DFT-r2SCAN predicts that a near-interfacial In DB backed by one O and two P in the Al₂O₃/InP(001) heterostructure (In-terminated substrate) (0.5 Å into the InP from interface 1, the upper cation-terminated (001) face of InP against Al2O3, total charge +1, reaction: In-H + H on an anion → bare In + H2) (remark: one path at one site in one model; an end point may not be fully relaxed; not checked against measurements) has an initial state (IS) energy with the zero set at the noninteracting neutral dangling bond, gas-phase H₂ and InP valence-band-edge hole of -1.30 eV.